beta-Si$_{3}$N$_{4}$, N(6h) site / DFT-HSE06 / smallest eigenvalue of the on-site force-constant matrix of N 9.1 eV/Å² / intermediate principal on-site spring constant k$_{mid}$ of nitrogen 35.9 eV/Å² / N self-force constant along the stiffest principal axis 42.2 eV/Å²